Computed values

| Compound | System | Method | Remark | Result |
|---|---|---|---|---|
| amorphous SiO2 surface with an OH density of 4.1 nm⁻² | reaction Ru(tmm)(CO)3 → Ru(tmm)(CO)2* + CO (Ru(tmm)(CO)3 = tricarbonyl(trimethylenemethane)ruthenium) at a full inhibitor layer of (tert-butyl)(dimethylamino)dimethylsilane (bound by SiMe2(tBu)(NMe2) + H* → SiC6H15* + C2H7N; 2.1 per nm²), 1.45 nm² cell, gas at 10 Pa | transition-state theory on rev-vdW-DF2//r²SCAN+rVV10 | not checked against measurements; from a constrained structure, not a true saddle; one patch of a glass that a learned potential made; the slab has a lower form; with estimated vibrations | log10(net TOF / s⁻¹) at 150 °C, without competing reactions -22.7; log10(net TOF / s⁻¹) at 250 °C, without competing reactions -18.6; log10(net TOF / s⁻¹) at 350 °C, without competing reactions -15.8 |
| amorphous Al2O3 surface with an OH density of 7.2 nm⁻² | reaction C2H5S* + H* → EtSH at a full inhibitor layer of ethanethiol (bound by EtSH + OH* → C2H5S* + H2O; 4.5 per nm²), 1.11 nm² cell | transition-state theory on optB88-vdW//r²SCAN+rVV10 | r2SCAN+rVV10 missed its lab check on layers' densities and losses; an unconfirmed saddle; one patch of a glass that a learned potential made; the slab has a lower form; with estimated vibrations | log10(net TOF / s⁻¹) at 150 °C, without competing reactions -5.4; log10(net TOF / s⁻¹) at 250 °C, without competing reactions -1.0; log10(net TOF / s⁻¹) at 350 °C, without competing reactions 1.9; log10(net TOF / s⁻¹) at 450 °C, without competing reactions 3.9 |
| bare TiN(100) | reaction RuCp2 → C10H9Ru* + H* (by C-H scission, on the surface's metal atoms; RuCp2 = bis(cyclopentadienyl)ruthenium), 1.16 nm² cell, gas at 10 Pa | transition-state theory on optB88-vdW//r²SCAN+rVV10 | r2SCAN+rVV10 missed its lab check on sticking probabilities; a structure isn't fully relaxed; assumes that the H is carried off | log10(net TOF / s⁻¹) at 150 °C, without competing reactions -6.7; log10(net TOF / s⁻¹) at 250 °C, without competing reactions -5.4; log10(net TOF / s⁻¹) at 350 °C, without competing reactions -4.4; log10(net TOF / s⁻¹) at 450 °C, without competing reactions -3.7 |
| Ru(0001) (clean surface) | reaction HfI4 → HfI4* (between the inhibitors) at a full inhibitor layer of 3-hexyne (bound by hexyne → C6H9* + ½ H2; 3.2 per nm²), less one molecule per cell,, 1.57 nm² cell, gas at 10 Pa | transition-state theory on optB88-vdW//r²SCAN+rVV10 | not checked against measurements; from a constrained structure, not a true saddle; the inhibitors move aside, over an unknown barrier; the top may be a constrained point on the way into the layer; with estimated vibrations | log10(net TOF / s⁻¹) at 150 °C, without competing reactions 0.1; log10(net TOF / s⁻¹) at 250 °C, without competing reactions -0.1; log10(net TOF / s⁻¹) at 350 °C, without competing reactions -0.2 |
| W(110) (clean surface) | reaction Mo(NMe2)4 → C8H23MoN4* + H* (by C-H scission; Mo(NMe2)4 = tetrakis(dimethylamido)molybdenum) at a full inhibitor layer of acetic acid (bound by AcOH → C2H3O2* + ½ H2; 7.4 per nm²), less one molecule per cell,, 1.48 nm² cell, gas at 10 Pa | transition-state theory on optB88-vdW//r²SCAN+rVV10 | not checked against measurements; a product has no bond to the surface, and might desorb; an unconfirmed saddle; the inhibitors move aside, over an unknown barrier; with estimated vibrations | log10(net TOF / s⁻¹) at 150 °C, without competing reactions -25.3; log10(net TOF / s⁻¹) at 250 °C, without competing reactions -21.7; log10(net TOF / s⁻¹) at 350 °C, without competing reactions -19.2 |
| OH- and NH-terminated β-Si3N4(0001) (6.0 OH/nm², 6.0 NH/nm²) | reaction N-H* + RuO4 → N-RuO3(OH)*, 1.50 nm² cell, gas at 10 Pa | transition-state theory on HSE06-D3(BJ)//r²SCAN+rVV10 | r2SCAN+rVV10 missed its lab check on sticking probabilities; a lower path may exist; its electronic state is in doubt; the product can fall back, so it assumes a further step that takes 1 s; the slab has a lower form; with estimated vibrations | log10(net TOF / s⁻¹) at 150 °C, without competing reactions -31.6; log10(net TOF / s⁻¹) at 250 °C, without competing reactions -27.9; log10(net TOF / s⁻¹) at 350 °C, without competing reactions -25.4; log10(net TOF / s⁻¹) at 450 °C, without competing reactions -23.5 |
| amorphous HfO2 surface with an OH density of 6.7 nm⁻² | reaction [C5H7O2]* + Hf(OtBu)4 → OtBu* + [C5H7O2]Hf(OtBu)3* (Hf(OtBu)4 = tetrakis(tert-butoxo)hafnium) at a full inhibitor layer of acetylacetone (enol) (bound by Hacac + OH* → C5H7O2* + H2O; 3.3 per nm²), less one molecule per cell,, 1.19 nm² cell, gas at 10 Pa | transition-state theory on HSE06-D3(BJ)//r²SCAN+rVV10 | not checked against measurements; an unconfirmed saddle; crowded by its periodic images; one patch of a glass that a learned potential made; the product can fall back, so it assumes a further step that takes 1 s; with estimated vibrations | log10(net TOF / s⁻¹) at 150 °C, without competing reactions -22.2; log10(net TOF / s⁻¹) at 250 °C, without competing reactions -22.1; log10(net TOF / s⁻¹) at 350 °C, without competing reactions -22.0 |